Computed values

| compound | space group | system | theory | remark | surface energy [J/m²] |
|---|---|---|---|---|---|
| (11-20)-oriented InAl4P4As surface | R3m | 7.9-Å-thick slab | LAK | doubtful: it includes the strain energy of another functional's geometry | 0.9 |